Calculated properties

1. the reaction MoCp2* + H* → Mo(Cp)* + CpH* on Si-terminated hexagonal MoSi2(10-11): harmonic transition-state theory on RPBE//rev-vdW-DF2 (remark: the path may rise further; only an estimate, as no saddle converged) log10 of the backward rate constant in s⁻¹ (300 °C, per site at unit coverages) -6.6
2. the reaction Ir(cod)(Cp)* → Ir(cyclo[CCH2CH2CHCHCH2CH2CH])(Cp)* + H* on Ir(211), cod: 1,5-cyclooctadiene: harmonic transition-state theory on r2SCAN+rVV10//rev-vdW-DF2 (remark: the same calculation in rev-vdW-DF2 missed its lab check on barriers; the barrier may be far too high, as the path may not begin at the reactant's lowest pose) log10 of the backward rate constant in s⁻¹ (300 °C, per site at unit coverages) -10.8
3. the reaction Si2H6* → SiH3SiH2* + H* on Ni-terminated δ-Ni2Si(100) (axes b < a < c) precovered with 2.9 PF3 per nm², 1.05 nm² cell: harmonic transition-state theory on optB88-vdW//rev-vdW-DF2 (remark: the same calculation in rev-vdW-DF2 missed its lab check on clean surfaces' barriers; the layer rearranges into a higher form than its reference, and a lower one may exist) log10 of the backward rate constant in s⁻¹ (300 °C, per site at unit coverages) 11.5, log10 of the reaction probability per collision from the gas (300 °C, if the layer doesn't block it) 0.0
4. reaction Si2Cl6* → 2 SiCl3* on Ni/Si-terminated NiSi(010) (axes b < a < c): harmonic transition-state theory on RPBE//rev-vdW-DF2 (remark: a lower path, on which other bonds change too, may exist; DFT didn't follow the whole path) log10 of the backward rate constant in s⁻¹ (300 °C, per site at unit coverages) -4.9, log10 of the reaction probability per collision from the gas (300 °C) -17.2